{"compound": "EtSH adsorbed on hydroxylated α-Al2O3(0001), with 15.3 bridging OH per nm²", "system": "coverage 0.73 per nm², intact", "method": "r2SCAN+rVV10", "d_min(H···O) for S-H···O hydrogen bonds donated by the adsorbate [Å]": 2.16}
{"compound": "iPrOH adsorbed on Si0.5Ge0.5(100), with OH on each dimer's Si and H on its Ge, on alternate sides of the row", "system": "molecularly adsorbed at 0.82 per nm²", "method": "r2SCAN+rVV10", "remark": "one random arrangement of the alloy", "O-H(surf)···O hydrogen bond length (shortest, H···O) [Å]": 1.71}
{"compound": "MeSO3H adsorbed on amorphous SiO2 with 4.1 F per nm²", "system": "molecularly adsorbed at 0.69 per nm²", "method": "r2SCAN+rVV10", "remark": "one small patch, and a learned potential made the glass; the surface is metastable, as it has a lower form", "shortest hydrogen-to-acceptor distance, O-H···O, with the H from the adsorbate [Å]": 1.84, "largest change in O–H bond distance upon adsorption [Å]": 0.014, "largest change in S–O bond distance upon adsorption [Å]": -0.012}
{"compound": "BuSH adsorbed on 4H-SiC(0001), with one OH on each top Si atom", "system": "molecularly adsorbed at 1.02 per nm²", "method": "r2SCAN+rVV10", "remark": "an idealized termination", "d_min(H···O) for S-H···O hydrogen bonds donated by the adsorbate [Å]": 2.25}
{"compound": "trifluoroacetylacetone (enol) adsorbed on β-Si3N4(0001) with 6.0 NH2 and 6.0 NH per nm²", "system": "molecularly adsorbed at 0.67 per nm²", "method": "r2SCAN+rVV10", "remark": "at best metastable, as a reacted form is lower in r2SCAN+rVV10", "minimum H-bond length, surface N-H···O (H···acceptor distance) [Å]": 2.27}
{"compound": "CoCp(CO)2 adsorbed on hydroxylated anatase TiO2(001), with 4.7 terminal OH per nm²", "system": "molecularly adsorbed at 0.78 per nm²", "method": "r2SCAN+rVV10", "remark": "the real surface's reconstruction is left out", "O-H(surf)···O hydrogen bond length (shortest, H···O) [Å]": 2.09, "largest change in carbon-carbon bond length on adsorption [Å]": 0.038, "largest change in Co–C bond distance upon adsorption [Å]": 0.037}
{"compound": "Mo(NtBu)2(NMe2)2 adsorbed on Si(100)-(2×1), with one OH and one H on each dimer, and every OH on the same side of the row", "system": "molecularly adsorbed at 0.42 per nm²", "method": "r2SCAN+rVV10", "remark": "at best metastable, as a reacted form is lower in r2SCAN+rVV10", "minimum H-bond length, surface O-H···N (H···acceptor distance) [Å]": 1.73, "largest change in Mo–N bond distance upon adsorption [Å]": 0.044, "largest change in C–N bond distance upon adsorption [Å]": 0.014}
{"compound": "MeOH adsorbed on AlN(0001), with NH2 on three in four of the top Al atoms and NH3 on the rest", "system": "molecularly adsorbed at 1.00 per nm²", "method": "r2SCAN+rVV10", "remark": "the slab has an unscreened polarization field", "d_min(H···N) for O-H···N hydrogen bonds donated by the adsorbate [Å]": 1.89, "largest change in O–H bond distance upon adsorption [Å]": 0.022, "largest change in C–H bond distance upon adsorption [Å]": 0.008, "largest change in C–O bond distance upon adsorption [Å]": -0.005}
{"compound": "HCl on fluorinated rutile SnO2(110) (4.7 terminal F and 4.7 bridging F per nm²)", "system": "molecularly adsorbed at 0.78 per nm²", "method": "r2SCAN+rVV10", "d_min(H···F) for Cl-H···F hydrogen bonds donated by the adsorbate [Å]": 1.96, "largest change in Cl–H bond distance upon adsorption [Å]": 0.013}
{"compound": "acetic acid adsorbed on TiN(111), with a full layer of O in the places of the next N, and H on one O in three", "system": "molecularly adsorbed at 1.08 per nm²", "method": "r2SCAN+rVV10", "remark": "an idealized termination", "shortest hydrogen-to-acceptor distance, O-H···O, with the H from the adsorbate [Å]": 1.58, "largest change in O–H bond distance upon adsorption [Å]": 0.044, "largest change in C–O bond distance upon adsorption [Å]": -0.032, "largest change in C–H bond distance upon adsorption [Å]": 0.003}
{"compound": "SiMe3Cl adsorbed on hydroxylated wurtzite ZnO(0001), with 5.6 bridging OH per nm²", "system": "molecularly adsorbed at 0.92 per nm²", "method": "r2SCAN+rVV10", "remark": "the slab has an unscreened polarization field; at best metastable, as a reacted form is lower in r2SCAN+rVV10", "minimum H-bond length, surface O-H···Cl (H···acceptor distance) [Å]": 2.54, "largest change in Si–Cl bond distance upon adsorption [Å]": 0.017}
{"compound": "HF adsorbed on a free monolayer of WSe2", "system": "coverage 0.66 per nm², intact", "method": "r2SCAN+rVV10", "d_min(H···Se) for F-H···Se hydrogen bonds donated by the adsorbate [Å]": 2.42, "largest change in F–H bond distance upon adsorption [Å]": 0.009}
{"compound": "HCl on clean α-MoO3(010)", "system": "molecularly adsorbed at 0.77 per nm²", "method": "r2SCAN+rVV10", "d_min(H···O) for Cl-H···O hydrogen bonds donated by the adsorbate [Å]": 2.19, "largest change in Cl–H bond distance upon adsorption [Å]": 0.005}
{"compound": "HF on amorphous InGaZnO4 with 6.9 OH/nm²", "system": "molecularly adsorbed at 0.86 per nm²", "method": "r2SCAN+rVV10", "remark": "one small patch, and a learned potential made the glass; the surface is metastable, as it has a lower form; at best metastable, as a reacted form is lower in r2SCAN+rVV10; a bond of the surface opens", "d_min(H···O) for F-H···O hydrogen bonds donated by the adsorbate [Å]": 1.30, "largest change in F–H bond distance upon adsorption [Å]": 0.149}